* gaseous ZnHF⁺, doublet, cation of: fluorohydridozinc: ωB97X-D3(BJ) zero-point energy 0.109 eV
* gaseous SiEt2Cl2⁻, doublet, anion of: dichlorodiethylsilane: ωB97X-D3(BJ) (remark: the ion is at best metastable) zero-point energy 3.654 eV
* gaseous Si(NH2)(NMe2)2, name: amidobis(dimethylamido)silicon: ωB97X-D3(BJ) zero-point energy 5.235 eV
* gaseous Se(vinyl)⁻, singlet, anion of: vinylselenium: ωB97X-D3(BJ) zero-point energy 1.123 eV, lowest harmonic wavenumber 342 cm-1, highest harmonic wavenumber 3200 cm-1
* gaseous TiCl(NH2)⁺, doublet, cation of: amidochlorotitanium: ωB97X-D3(BJ) zero-point energy 0.710 eV, lowest harmonic wavenumber 126 cm-1, highest harmonic wavenumber 3583 cm-1
* gaseous ScCl3(OH2)⁺, doublet, cation of: aquatrichloroscandium: ωB97X-D3(BJ) zero-point energy 0.779 eV, lowest harmonic wavenumber 53 cm-1, highest harmonic wavenumber 3834 cm-1
* gaseous SnF4(PH3)⁻, doublet, in loosely held pieces, anion of: tetrafluoro(phosphine)tin: ωB97X-D3(BJ) zero-point energy 0.882 eV
* gaseous CrO2Me2⁻, doublet, anion of: dimethyldioxochromium: ωB97X-D3(BJ) zero-point energy 2.103 eV
* gaseous Mg(OH)⁻, singlet, anion of: hydroxomagnesium: ωB97X-D3(BJ) zero-point energy 0.296 eV
* gaseous ZrFCl3, name: trichlorofluorozirconium: ωB97X-D3(BJ) zero-point energy 0.160 eV, lowest harmonic wavenumber 100 cm-1, highest harmonic wavenumber 692 cm-1
* gaseous ZnH(iPr)⁺, doublet, cation of: hydrido(isopropyl)zinc: ωB97X-D3(BJ) zero-point energy 2.629 eV
* gaseous BHEt2, name: diethylborane: ωB97X-D3(BJ) zero-point energy 3.892 eV
* gaseous WCl4Br, name: bromotetrachlorotungsten: ωB97X-D3(BJ) zero-point energy 0.171 eV, lowest harmonic wavenumber 55 cm-1, highest harmonic wavenumber 434 cm-1
* gaseous Se(OMe), name: methoxoselenium: ωB97X-D3(BJ) zero-point energy 1.140 eV, lowest harmonic wavenumber 112 cm-1, highest harmonic wavenumber 3157 cm-1
* gaseous MoH(CO)⁻, quintet, anion of: carbonylhydridomolybdenum: ωB97X-D3(BJ) (remark: a ground state's spin is unsure) zero-point energy 0.294 eV, lowest harmonic wavenumber 128 cm-1, highest harmonic wavenumber 1839 cm-1
* gaseous CaF, name: calcium monofluoride: ωB97X-D3(BJ) zero-point energy 0.036 eV, harmonic wavenumber 583 cm-1
* gaseous HfCl4(PMe3), name: tetrachloro(trimethylphosphine)hafnium: ωB97X-D3(BJ) zero-point energy 3.279 eV
* gaseous HfCl(NH2)⁻, doublet, anion of: amidochlorohafnium: ωB97X-D3(BJ) zero-point energy 0.638 eV, lowest harmonic wavenumber 47 cm-1, highest harmonic wavenumber 3650 cm-1
* gaseous LaOF⁺, doublet, cation of: fluorooxolanthanum: ωB97X-D3(BJ) zero-point energy 0.080 eV
* gaseous SnClBr3⁻, doublet, anion of: tribromochlorotin: ωB97X-D3(BJ) zero-point energy 0.076 eV, lowest harmonic wavenumber 21 cm-1, highest harmonic wavenumber 328 cm-1
* gaseous ZnH(NiPr2)⁻, doublet, anion of: (diisopropylamido)hydridozinc: ωB97X-D3(BJ) (remark: the ion is at best metastable) zero-point energy 5.400 eV
* gaseous HfCp2Cl2⁻, doublet, anion of: dichlorobis(cyclopentadienyl)hafnium: ωB97X-D3(BJ) zero-point energy 4.647 eV
* gaseous AlHMe2, name: hydridodimethylaluminium (DMAH): ωB97X-D3(BJ) zero-point energy 2.106 eV
* gaseous AlH(OtBu)⁺, singlet, rearranged, cation of: (tert-butoxo)hydridoaluminium: ωB97X-D3(BJ) zero-point energy 3.618 eV